First-principles data

With optB88-vdW//rev-vdW-DF2, we obtain for the surface step NH₃* + Cl* ⟶ NH₂* + HCl* on C54-type TiSi₂(111) terminated by Si (remark: the same calculation in rev-vdW-DF2 missed its lab check) an activation barrier from the separately adsorbed reactants of 0.97 eV.
With RPBE//rev-vdW-DF2, we obtain for the reaction CH₂CH₂I* + O* → CH₂ICH* + OH* on the Mo(110) surface (remark: only an estimate, as no saddle converged; a reactant or product has no intact minimum) an activation barrier from the separately adsorbed reactants of 0.66 eV.
Calculations on the reaction HCOOH* + I* → HCOO* + HI* on the Cu(111) surface with rev-vdW-DF2 (remark: this method missed its lab check; the top lies below the separated reactants or products) yield an activation barrier from the separately adsorbed reactants of 1.11 eV.
With RPBE//rev-vdW-DF2, we obtain for the reaction Rh(Cp)* + H* → Rh* + CpH* on Rh(111) (remark: the path may rise further; a lower path, on which other bonds change too, may exist; only an estimate, as no saddle converged) an activation barrier from the separately adsorbed reactants of 1.91 eV.